1. SnSi<sub>7</sub>C<sub>2</sub>Ge<sub>6</sub> (#160), +1.6% (0001) biaxial strain, out-of-plane dimension fixed: BEEF-vdW theoretical electronic band gap 0.00 eV
2. C<sub>18</sub>H<sub>4</sub>Cl<sub>4</sub>N<sub>4</sub>S<sub>4</sub> (#2), under an applied pressure of 1 GPa: DD-r²SCANH (remark: doubtful: the k-mesh, or the interpolation on it, may be too coarse) theoretical electronic band gap 2.20 eV
3. ordered Si<sub>2</sub>Se<sub>2.5</sub>S<sub>0.5</sub> (#12): MS-B86bl (remark: doubtful: it includes the strain energy of another functional's geometry) ΔH<sub>f</sub> -0.04 eV atom⁻¹
4. BiSnCu (#166), under an applied pressure of 3 GPa: DFT (LDA) theoretical electronic band gap 0.00 eV
5. CrIr3 (P63/mmc): DFT (LDA) (remark: doubtful) atomic volume 13.1 Å³ per atom
6. TiWV2C4 (C2/m): DFT-HSE06 ΔH<sub>f</sub> -0.52 eV atom⁻¹
7. SnCu<sub>2</sub>Te<sub>3</sub> (#44): HISS (remark: doubtful) theoretical direct gap E<sub>g</sub>,dir 0.616 eV
8. CuBaSb (#194): DFT-HSE06 theoretical direct gap E<sub>g</sub>,dir 0.640 eV
9. Rh<sub>12</sub>Mn<sub>2</sub>MoCr (#139): PET-OMat-S (machine-learned potential) atomic volume 13.9 Å³ per atom
10. BaGe<sub>3</sub>Te<sub>4</sub> (#6): rVV10 optical transition energy (median) 2.217 eV
11. Co3CuNi2 (P3m1): MACE-MPA-0 (machine-learned potential) lowest ω<sub>opt</sub>(Γ) (< 0 if imaginary) 72.23 cm-1
12. Ga<sub>2</sub>NP (#31): WC ΔH<sub>f</sub> -0.24 eV atom⁻¹